DFT results

MgBa2AsP (Cmc2_1) by HSE06 with spin–orbit coupling => undoped Seebeck coefficient (a, 900 K) -490 μV/K, undoped Seebeck coefficient (b, 900 K) -141 μV/K, undoped Seebeck coefficient (c, 900 K) -423 μV/K
SrP3 (C2/m) by r2SCAN with spin–orbit coupling (remark: The undoped crystal's own electrons and holes change the coefficient by 10 μV/K or more up to 10¹⁸ per cm³ at 600 K and up to 10¹⁹ at 900 K, and the second set's often at heavier doping and lower temperature too. Those values, of which some even have their sign reversed, hang on the gap, and on giving electrons and holes the same relaxation time. r2SCAN usually makes a gap too narrow. HSE06 gives these bands a gap of 0.96 eV) => undoped Seebeck coefficient (third, 300 K) -881 μV/K, undoped Seebeck coefficient (third, 600 K) -606 μV/K, undoped Seebeck coefficient (third, 900 K) -386 μV/K
NiZrGe (Pnma) by HSE06 with spin–orbit coupling => undoped Seebeck coefficient (c, 300 K) -36 μV/K, undoped Seebeck coefficient (c, 600 K) -75 μV/K, undoped Seebeck coefficient (c, 900 K) -97 μV/K
LiP (P2_1/c) by r2SCAN with spin–orbit coupling (remark: The undoped crystal's own electrons and holes change the coefficient by 10 μV/K or more up to 10¹⁸ per cm³ at 900 K, and the second set's often at heavier doping and lower temperature too. Those values hang on the gap, and on giving electrons and holes the same relaxation time. r2SCAN usually makes a gap too narrow. HSE06 gives these bands a gap of 1.49 eV) => undoped Seebeck coefficient (best conducting, 600 K) -86 μV/K, undoped Seebeck coefficient (best conducting, 900 K) -66 μV/K, undoped Seebeck coefficient (second, 600 K) 453 μV/K, undoped Seebeck coefficient (second, 900 K) 477 μV/K, undoped Seebeck coefficient (third, 600 K) -488 μV/K, undoped Seebeck coefficient (third, 900 K) -414 μV/K
Bi2O2S (I4/mmm) by r2SCAN with spin–orbit coupling (remark: The undoped crystal's own electrons and holes change the coefficient by 10 μV/K or more up to 10¹⁹ per cm³ at 900 K, and the second set's often at heavier doping and lower temperature too. Those values hang on the gap, and on giving electrons and holes the same relaxation time. r2SCAN usually makes a gap too narrow. HSE06 gives these bands a gap of 1.27 eV) => undoped Seebeck coefficient (a, 600 K) -306 μV/K, undoped Seebeck coefficient (a, 900 K) -182 μV/K, undoped Seebeck coefficient (c, 600 K) -661 μV/K, undoped Seebeck coefficient (c, 900 K) -422 μV/K
TiZnCu2S4 (I-42m) by HSE06 with spin–orbit coupling => undoped Seebeck coefficient (a, 900 K) -246 μV/K, undoped Seebeck coefficient (c, 900 K) 63 μV/K
CuLuSrS3 (Cmcm) by r2SCAN with spin–orbit coupling => undoped Seebeck coefficient (a, 900 K) -437 μV/K, undoped Seebeck coefficient (b, 900 K) -594 μV/K, undoped Seebeck coefficient (c, 900 K) -108 μV/K
W2ScCuO8 (P-1) by r2SCAN with spin–orbit coupling (remark: The undoped crystal's own electrons and holes change the coefficient by 10 μV/K or more up to 10¹⁹ per cm³ at 900 K, and the second set's often at heavier doping and lower temperature too. Those values, of which some even have their sign reversed, hang on the gap, and on giving electrons and holes the same relaxation time. r2SCAN usually makes a gap too narrow. HSE06 gives these bands a gap of 2.08 eV) => undoped Seebeck coefficient (600 K) -350 μV/K, undoped Seebeck coefficient (900 K) -285 μV/K
Ag3PSe4 (I-42m) by HSE06 with spin–orbit coupling => undoped Seebeck coefficient (900 K) -482 μV/K
BiMgCa2Sb (Cmc2_1) by HSE06 with spin–orbit coupling => undoped Seebeck coefficient (c, 300 K) 535 μV/K, undoped Seebeck coefficient (c, 600 K) 291 μV/K, undoped Seebeck coefficient (c, 900 K) 206 μV/K
AgInSeS (I212121) by r2SCAN with spin–orbit coupling (remark: The undoped crystal's own electrons and holes change the coefficient by 10 μV/K or more up to 10¹⁸ per cm³ at 600 K and up to 10¹⁹ at 900 K, and the second set's often at heavier doping and lower temperature too. Those values, of which some even have their sign reversed, hang on the gap, and on giving electrons and holes the same relaxation time. r2SCAN usually makes a gap too narrow. HSE06 gives these bands a gap of 1.23 eV) => undoped Seebeck coefficient (a, 600 K) -440 μV/K, undoped Seebeck coefficient (a, 900 K) -295 μV/K, undoped Seebeck coefficient (b, 600 K) -422 μV/K, undoped Seebeck coefficient (b, 900 K) -286 μV/K, undoped Seebeck coefficient (c, 600 K) -412 μV/K, undoped Seebeck coefficient (c, 900 K) -295 μV/K
ZrTi2N4 (Cmcm) by r2SCAN with spin–orbit coupling (remark: The undoped crystal's own electrons and holes change the coefficient by 10 μV/K or more up to 10²¹ per cm³ at 300 K, up to 10²¹ at 600 K and up to 10²¹ at 900 K, and the second set's often at heavier doping and lower temperature too. Those values hang on the overlap, and on giving electrons and holes the same relaxation time. r2SCAN can close a real gap. HSE06 gives these bands no gap) => undoped Seebeck coefficient (a, 300 K) -20 μV/K, undoped Seebeck coefficient (a, 600 K) -34 μV/K, undoped Seebeck coefficient (a, 900 K) -42 μV/K, undoped Seebeck coefficient (b, 300 K) -3 μV/K, undoped Seebeck coefficient (b, 600 K) -2 μV/K, undoped Seebeck coefficient (b, 900 K) 5 μV/K
SmMgIn (P-62m) by HSE => undoped Seebeck coefficient (a, 300 K) 3 μV/K, undoped Seebeck coefficient (a, 600 K) 3 μV/K, undoped Seebeck coefficient (a, 900 K) -5 μV/K, undoped Seebeck coefficient (c, 300 K) -19 μV/K, undoped Seebeck coefficient (c, 600 K) -31 μV/K, undoped Seebeck coefficient (c, 900 K) -30 μV/K
InCu4Y (F-43m) by HSE06 with spin–orbit coupling => undoped Seebeck coefficient (300 K) 7 μV/K, undoped Seebeck coefficient (600 K) 12 μV/K, undoped Seebeck coefficient (900 K) 18 μV/K
stannite CdCu2GeSe4 (I-42m) by r2SCAN with spin–orbit coupling (remark: The undoped crystal's own electrons and holes change the coefficient by 10 μV/K or more up to 10¹⁹ per cm³ at 300 K, up to 10¹⁹ at 600 K and up to 10²⁰ at 900 K, and the second set's often at heavier doping and lower temperature too. Those values, of which some even have their sign reversed, hang on the gap, and on giving electrons and holes the same relaxation time. r2SCAN usually makes a gap too narrow. HSE06 gives these bands a gap of 0.82 eV) => undoped Seebeck coefficient (300 K) -154 μV/K, undoped Seebeck coefficient (600 K) -93 μV/K, undoped Seebeck coefficient (900 K) -75 μV/K
Zn2BaP2 (I4/mmm) by HSE06 with spin–orbit coupling => undoped Seebeck coefficient (300 K) -151 μV/K, undoped Seebeck coefficient (600 K) -128 μV/K, undoped Seebeck coefficient (900 K) -107 μV/K